Crystal & Symmetry & Functional & E_form [eV/atom] \\
\hline
SnGe2Si2 & Cm & SevenNet-0 (machine-learned potential) & 0.1 \\
HgSrN & P42/mmc & PET-MAD-S 1.6 (machine-learned potential) & -0.2 \\
TbNiAl3 & Pnma & PBE & -0.6 \\
HfTi₂IrSi₄ & Pm & PBEsol & -0.7 \\